First-principles data

Compound	Symmetry	System	Method	Computed band gap E$_{g}$ [eV]
ordered In$_{0.5}$Ga$_{0.5}$As$_{0.5}$Sb$_{0.5}$	R3m	-	hybrid DFT (HSE06)	0.00
Sc3Al4Ge2	P-62m	on the lattice of Y3Al4Ge2	DFT (r2SCAN)	0.00
Y$_{2}$Si$_{2}$Se$_{7}$	C2/m	-	hybrid DFT (HSE06)	1.29
Hf$_{2}$TaVS$_{4}$Se$_{4}$	C2/m	-	optB88-vdW+SOC	0.00
KCaScF$_{6}$	P$\bar{6}$	-	hybrid DFT (HSE06)	8.51
In2NAs	R3m	-	vdW-DF-C09	0.00
YAgTe$_{2}$	P2$_{1}$2$_{1}$2$_{1}$	-	vdW-DF2	0.86
ordered In$_{0.2}$Ga$_{0.4}$Al$_{0.4}$N	R3m	-	hybrid DFT (HSE06)	2.15
ordered CaGa$_{2}$Se$_{3.5}$S$_{0.5}$	Pm	-	DFT (PBEsol)	1.71
NbCoGa2	P4/mmm	-2% uniaxial strain along [100]	HSE12s	0.00
Rb$_{2}$PdAsP	P2$_{1}$/m	biaxially strained by +2.4% in the (001) plane	DFT (r2SCAN)	1.31
RuAl$_{7}$	Pmmm	-	GAM	0.00